crystal, space group, method, remark, E_f [eV/atom]
Sr2YAgTe4, P2/m, DFT (PBEsol), -, -1.24
ordered In0.2Al0.4Ga0.4As, Imm2, r2SCAN meta-GGA, -, -0.51
Sr3AsP, Pmmn, TPSS, doubtful: it includes the strain energy of another functional's geometry, -1.14
Au2Ag8InSb, C2/m, N12, -, -0.06
Hf2AgCu, P4/mmm, WC, -, -0.04
HfWSi, Fmmm, PET-OMat-S (machine-learned potential), -, -0.41
ordered Cd0.8Zn0.2Se, R-3m, DFT (PBEsol), -, -0.44
CaMgSb, I4/mmm, TM, -, -0.77
RePt5, Cmmm, WC, doubtful: it includes the strain energy of another functional's geometry, -0.04
Cu2CdGeS2Se2, C2, r2SCAN+rVV10+SOC, -, -0.48
CsSeO4, P-1, PBEsol+D3, doubtful: it includes the strain energy of another functional's geometry, -1.07
Ti2Ta4N3, Cm, DFT-LDA, doubtful: it includes the strain energy of another functional's geometry, -1.52